Simulation summary

## C₁₈H₂₄N₂O₄ [P-1], under 1 GPa
r²SCAN+D3(BJ) results
remark: doubtful
orientationally averaged effective hole mass (harmonic average): 1.438 m₀

## SrTe₃ [P-42₁m]
vdW-DF3-opt2 results
compression modulus: 36 GPa

## TaAgZn₆ [P4/mmm]
r2SCAN results
calculated band gap E_g: 0.00 eV

## CdMnSe2 [R3m]
r2SCAN results
remark: not the ground state; without LO-TO splitting
highest phonon wavenumber at q = 0 (without LO–TO splitting): 215 1/cm

## Ag2Sb2SeS5 [Cm], at 6 GPa
r2SCAN results
a: 14.03 Å
unit cell dimension b: 3.881 Å
c-axis length: 8.004 Å
theoretical density: 5.475 g/cm3
mean NN distance: 2.480 Å
minimum first-shell coordination distance d_min of Ag: 2.501 Å

## Ir₄HgGa₃ [P4/mmm]
PBEsol results
cell volume per atom: 14.6 A^3/atom

## Pt₂GeSi₂ [P6₃/mmc], lattice fixed to that of Pt₂SnSi₂
r²SCAN+SOC results
calculated band gap E_g: 0.00 eV

## Ni₄ZnGaN₂ [P-6m2]
HSE06 results
density of states within about 0.2 eV of the Fermi energy: 0.430 states/eV per atom